Calculated properties

crystal	system	functional	remark	result
surface reaction Si2H6* → SiH3SiH2* + H* on the Si-terminated MnP-type RhSi(011) surface (axes b < a < c)	-	harmonic transition-state theory on rev-vdW-DF2	this method missed its lab check on barriers; an adsorbate has partly split; no saddle, as the path falls straight to the products	log10 of the backward rate constant in site⁻¹ s⁻¹ at 300 °C and unit coverages 3.8
clean (001) surface of silicon with 2×1 periodicity	reaction H2O(g) → OH* + H* (dissociative adsorption; OH goes to the Si atom and H to the Ge atom) at the two atoms of one dimer (bare Si and bare Ge), 2.36 nm² slab cell	transition-state theory on RPBE//r2SCAN+rVV10	r2SCAN+rVV10 missed its lab check on barriers	log10 of the number of barrier crossings per second per free site from the gas at 1 Torr, 400 °C 1.1; log10 of the number of barrier crossings per second per free site from the gas at 1 Torr, 600 °C 1.4; log10 of the number of barrier crossings per second per free site from the gas at 1 Torr, 800 °C 1.6; log10 of the number of barrier crossings per second per free site from the gas at 1 Torr, 1000 °C 1.7; log10[k(400 °C)/s⁻¹], starting from the adsorbed state 9.1; log10[k(600 °C)/s⁻¹], starting from the adsorbed state 9.9
migration of the O atom deeper into TaSi2 at its Si-terminated (10-12) surface	O coverage 4.9 nm⁻² (5 per cell), least strongly bound atom, lowest-energy adsorption site → lowest-energy subsurface site (depth ≤ 2.15 Å), others stay on the surface	RPBE on rescaled rev-vdW-DF2 geometries	not checked against measurements; the saddle leads to a state with a displaced host atom	overall barrier height excluding zero-point energy 1.56 eV
layered hexagonal (held flat) Ga0.75Sc0.25N with In on 16.7% of the cation sites	stress-free, one quasi-random Ga28Sc12In8N48 cell	LDA	not checked against measurements	ΔE relative to wurtzite 230.7 meV per formula unit
the reaction cyclo[C(CH3)(SiI2)CHCHCHCH]* → cyclo[C(CH3)(SiI)CHCHCHCH]* + I* on Si-terminated PtSi(011) (axes b < a < c)	-	harmonic transition-state theory on rev-vdW-DF2	this method missed its lab check on barriers; the saddle has no imaginary mode on a rigid slab	log10(kf/s⁻¹) at 200 °C 6.7; log10(kf/s⁻¹) at 300 °C 7.7; log10(kf/s⁻¹) at 400 °C 8.5; log10 of the backward rate constant in site⁻¹ s⁻¹ at 300 °C and unit coverages 6.1
a-Ga-Zn-O (cation ratio Ga:Zn = 5:1)	Ga atom (bonded to 5 O; 3.89 Å from the defect) at an O vacancy holding one H (charge +1; as H on metal; the missing O was bonded to 3 Ga; nearest metals Ga at 1.8 Å, Ga at 2.2 Å, Ga at 2.4 Å, Ga at 3.3 Å and Ga at 3.5 Å)	r²SCAN	not checked against measurements; a learned potential made the glass; without the cell's charged background, about 0.2 eV higher per unit of positive charge; with the core hole its sign may differ	initial-state contribution to the Ga 1s binding energy shift from the average over Ga atoms in the defect-free film 0.01 eV; Ga 1s BE shift (initial state only, same atom, defective minus pristine) 0.25 eV
wurtzite-type AlN with gallium substituted on 4.17% and yttrium on 4.17% of the cation sites	no applied stress, one SQS realization with cell contents Al44Ga2Y2N48	r²SCAN	-	ε11^S (static, ⊥ c) 8.21; ε33^S (static) 9.69
Si dangling bond (Si₂Ge back-bonds) near the interface of SiO2 with Si0.5Ge0.5(001) strained to the Si lattice	0.8 Å into the Si0.5Ge0.5 from interface 2, total charge 0, reaction: Si• + HF → Si-F + H	LC-ωPBE + transition-state theory with a kT/h prefactor	one path at one site in one model; the bonds that change differ from those named; the released atom ends up bonded, not free; not checked against measurements	lg(kf/s⁻¹), ZPE-corrected, at 125 °C -2.1; lg(kf/s⁻¹), ZPE-corrected, at 400 °C 4.3; log10(k_rev/s⁻¹) with zero-point energy correction at 125 °C -10.8; log10(k_rev/s⁻¹) with zero-point energy correction at 400 °C -0.9
ZnO (wurtzite), Mg content 16.7% of cation sites	uniform switching path through layered-hexagonal, (0001) film, ε_biax = -2%, one quasirandom Zn40Mg8O48 cell	LDA	not checked against measurements	energy barrier for polarization reversal 346.2 meV per formula unit; E_reversed − E_initial (dopants fixed in place) -0.1 meV per formula unit
Al0.75Sc0.25N (wurtzite), Y content 2.08% of cation sites	zero stress, single Al35Sc12YN48 SQS, homogeneous polarization switching via the nonpolar h-BN-like phase	LDA	not checked against measurements	energy barrier for polarization reversal 84.3 meV per formula unit; E_reversed − E_initial (dopants fixed in place) 7.9 meV per formula unit
gas-phase dissociative ionization e⁻ + Sb(OEt)3 → Sb(OEt)2⁺ + OEt + 2 e⁻	-	r2SCAN-D4//ωB97X-D3(BJ)	not checked against measurements; a structure keeps a stray imaginary mode	thermochemical threshold at 0 K 9.79 eV
a-In-Zn-O (cation ratio In:Zn = 1:1)	metal with a share of the trapped electrons at interstitial H (charge -1; with two electrons trapped on metals)	r²SCAN	such values missed their lab check, which had only other elements; a learned potential made the glass; most sites may ionize in a larger cell; some sites aren't minima in HSE06; most sites include a lasting rearrangement of the glass; most sites are probably less stable than at charge +1	¹¹⁵In NMR quadrupolar coupling magnitude abs(C_Q), averaged over the 5 sites with 5 In–O bonds each 210 MHz
gaseous FeF(CO)3	name: tricarbonylfluoroiron	ωB97M-V without VV10//ωB97X-D3(BJ)	a ground state's spin is unsure	dipole moment μ 3.89 D
reaction in water of the OH⁻ anion with the silicon nitride model compound Si(NH2)(OH)2-NHSiH3 to break the Si–N bond	3 additional explicit water molecules, 1 M etchant, associative mechanism	ωB97M-V/SMD//B3LYP-D4	this method missed its lab check; in ωB97M-V/SMD it lies below a neighboring minimum, so is no barrier from that side	fourth transition-state free energy with respect to infinitely separated reactants (hydrogen transfer, 25 °C) 40.4 kJ/mol; Gibbs energy of the fifth transition state relative to the separated reactants (Si-N breaks and H transfer, 25 °C) 39.4 kJ/mol
amorphous SiO2 with 4.1 OH per nm², carrying the product of O-H* + Mo(PhEt)2 → O-Mo(PhEt)(PhEt·H)*	reaction Mo(PhEt)(PhEt·H)* + H2 → MoH(PhEt)(PhEt·H)* + H* (with that H on an atom that held the fragment), A = 1.45 nm², P = 10 Pa	transition-state theory on HSE06-D3(BJ)//r2SCAN+rVV10	not checked against measurements; a lower path may exist; a structure isn't fully relaxed; one patch of a glass that a learned potential made; the precursor's own reaction is doubtful; the saddle covers only part of the step; the slab has a lower form	Ea(from adsorbed state, 250 °C) in the Arrhenius rate law 1.04 eV; log k (base 10, k in s⁻¹) for the surface reaction from the adsorbed state at 250 °C 1.3; log10 of the forward rate per site in s⁻¹ at 250 °C, ignoring the reverse reaction -6.3
H_i defect in amorphous In-Ga-Zn oxide, cation ratio In:Ga:Zn = 4:1:1	174-atom model no. 7	HSE06 (relaxed in HSE06) + transition-state theory with r2SCAN prefactors	a learned potential made the glass; the activation energy is too high, to judge by measurements; corrected for the glass's own relaxation	diffusion activation energy of the defect (charge state +1, 100–400 °C) 1.07 eV; log10 of the diffusion pre-exponential factor D0 in cm²/s, charge state +1, 100 to 400 °C -1.2